Calculated properties

HSE06 run on Y5Rh2Au (space group Fmmm), neutral vacant Rh site (Va_Rh), 32-atom supercell, referenced to the pure elements (remark: doubtful: it includes the strain energy of another functional's geometry) finished: formation energy = 2.73 eV
optB88-vdW run on TiSnS3Se, neutral vacant Sn site (Va_Sn) in a sheet, 36-atom supercell, referenced to the pure elements (remark: doubtful: it includes the strain energy of another functional's geometry) finished: formation energy = 1.84 eV
HSE06 run on Sr3Ca4 (space group I4/mmm), neutral vacant Sr site (Va_Sr) (next to 6 Ca and 8 Sr), in the calcium-rich limit, using a cell of 35 atoms (remark: doubtful: it includes the strain energy of another functional's geometry) finished: formation energy = 0.91 eV
r2SCAN+D3(BJ)-ATM run on Sr5Cu2O8 (space group I4/mmm), neutral Cu interstitial (Cu_i), 45-atom supercell, referenced to the pure elements (remark: doubtful: it includes the strain energy of another functional's geometry) finished: formation energy = 0.92 eV
r2SCAN+D3(BJ) run on YLuSc2O6 (space group R3), neutral Lu vacancy, 40-atom cell, from the pure elements finished: formation energy = 14.26 eV
PET-OMAD-S (machine-learned potential) run on Rh5AuIn4 (space group P4/mmm), neutral Rh-on-Au antisite (Rh_Au), 40-atom supercell, referenced to the pure elements finished: formation energy = 0.93 eV
r2SCAN+D3(BJ)-ATM+SOC run on Ir2AuZn4 (space group Cmmm), neutral Au vacancy, 28-atom cell, from the pure elements finished: formation energy = 0.54 eV
mBEEF run on MnGaAl (space group P4_2/mmc), neutral vacant Ga site (Va_Ga), 24-atom supercell, referenced to the pure elements (remark: doubtful: it includes the strain energy of another functional's geometry) finished: formation energy = 2.45 eV
AM05 run on In2Al2BAs5 (space group R3m), neutral vacant In site (Va_In) (site 1 of 2), 40-atom supercell, referenced to the pure elements (remark: doubtful: it includes the strain energy of another functional's geometry) finished: formation energy = 1.69 eV
mBEEF run on Zr2AgIn (space group P4/mmm), neutral vacant Zr site (Va_Zr), 32-atom supercell, referenced to the pure elements (remark: doubtful: it includes the strain energy of another functional's geometry) finished: formation energy = 1.88 eV
PBEsol run on In3Al4P4Sb3 (space group R3m), neutral Al interstitial (Al_i), 42-atom supercell, referenced to the pure elements finished: formation energy = 0.43 eV
HSE06 run on BaRuSbO6 (space group P312), neutral Cu interstitial (Cu_i), 27-atom supercell, referenced to the pure elements (remark: doubtful: it includes the strain energy of another functional's geometry) finished: formation energy = 0.14 eV
PET-OMat-S (machine-learned potential) run on Mg3Sc3Rh2 (space group P-62m), neutral Sc-on-Mg antisite, 24-atom cell, from the pure elements finished: formation energy = 0.21 eV
PBEsol run on Mg3Y3Au2Al (space group P-62m), neutral Mg vacancy, 27-atom cell, from the pure elements (remark: doubtful) finished: formation energy = 0.35 eV
r2SCAN+rVV10 run on Ta2Nb9 (space group C2/m), neutral Nb vacancy (site 4 of 5), 33-atom cell, Nb-rich finished: formation energy = 3.12 eV
r2SCAN+D3(BJ) run on RbSnBi (space group P6_3mc), neutral vacant Sn site (Va_Sn), 24-atom supercell, referenced to the pure elements (remark: doubtful) finished: formation energy = 1.48 eV